First-principles data

## MoPd2 (#71)
r²SCAN results
shear modulus G: 105 GPa
Young modulus: 274 GPa

## Cs5Ba4Ta4O16 (#65)
r²SCAN+rVV10 results
shear modulus G: 20 GPa
Young modulus: 48 GPa

## Sr2HfSe4 (#55)
r²SCAN+rVV10 results
shear modulus G: 27 GPa
Young modulus: 70 GPa

## NaBa2Sr2SiS4 (#81)
r²SCAN results
shear modulus G: 23 GPa
Young modulus: 58 GPa

## Sc2HfZr6N9 (P-31m)
r²SCAN results
shear modulus G: 165 GPa
Young modulus: 407 GPa

## Sc2Fe3Co (#63)
r²SCAN results
shear modulus G: 73 GPa
Young modulus: 184 GPa

## Hf4TaC4N (#12)
r²SCAN results
shear modulus G: 212 GPa
Young modulus: 504 GPa

## InTe (indium(II) telluride) (#194)
r²SCAN results
shear modulus G: 10 GPa
Young modulus: 24 GPa

## RhIrGe (Pnma)
r²SCAN results
shear modulus G: 82 GPa
Young modulus: 221 GPa

## Re3N (#194)
r²SCAN results
shear modulus G: 222 GPa
Young modulus: 565 GPa

## 6H-SiC (P63mc)
r²SCAN results
shear modulus G: 203 GPa
Young modulus: 469 GPa
experimental value: shear modulus = 194 GPa (6H, ceramic, representative of fully dense polycrystal), Young's modulus = 447 GPa (6H, aggregate average)

## Be27S26 (#216)
r²SCAN results
shear modulus G: 66 GPa
Young modulus: 160 GPa

## Ac2AsP (#194)
r²SCAN+rVV10 results
shear modulus G: 38 GPa
Young modulus: 96 GPa

## HoPdGa2 (Cmcm)
r²SCAN results
shear modulus G: 56 GPa
Young modulus: 144 GPa

## Ti3Nb3Pb2B (P-62m)
PBEsol results
shear modulus G: 55 GPa
Young modulus: 143 GPa

## brannerite-type zinc metavanadate (#12)
r²SCAN results
shear modulus G: 37 GPa
Young modulus: 92 GPa

## NaTi2TaN4 (#194), no spin
r²SCAN results
shear modulus G: 93.4 GPa
Young modulus: 242 GPa

## CuPt-type PtAg
r²SCAN results
shear modulus G: 58 GPa
Young modulus: 158 GPa

## Mo3B2 (#127)
r²SCAN results
shear modulus G: 185 GPa
Young modulus: 463 GPa

## GeSi (P21)
r²SCAN results
shear modulus G: 63 GPa
Young modulus: 151 GPa

## Ti4IrB3C2 (P-3m1)
r²SCAN results
shear modulus G: 177 GPa
Young modulus: 431 GPa

## Ca3GaAs3 (#62)
r²SCAN results
shear modulus G: 32 GPa
Young modulus: 80 GPa

## TlReTcO8 (#2)
r²SCAN+rVV10 results
shear modulus G: 11 GPa
Young modulus: 26 GPa

## Ti3Sn2O8 (R-3m)
r²SCAN results
shear modulus G: 23 GPa
Young modulus: 56 GPa